Computed values

| Compound | Symmetry | Theory | Bulk modulus [GPa] |
|---|---|---|---|
| Ag2HgSiTe4 | I-4 | r²SCAN+rVV10 | 47 |
| GeF2 | P212121 | r²SCAN | 13 |
| RbNb4O5F | P4/mmm, No. 123 | r²SCAN | 159 |
| V2SiO5 | Fddd, No. 70 | r²SCAN+U | 200 |
| Ba3Ru2O9 | R-3c, No. 167 | r²SCAN | 79 |
| calcium-ferrite-type NaFeSnO4 | - | r²SCAN+U | 127 |
| Rb2Sn2O3 | R-3m, No. 166 | r²SCAN | 30 |
| HgSnS3 | P21/m | r²SCAN+rVV10 | 43 |
| ZrFe6Ga6 | Immm | r²SCAN | 135 |
| Sc5SbSe4 | Immm, No. 71 | r²SCAN | 83 |
| La2Cu2Al | C2/c, No. 15 | r²SCAN | 62 |
| Pd4Se | P-421c, No. 114 | r²SCAN+rVV10 | 160 |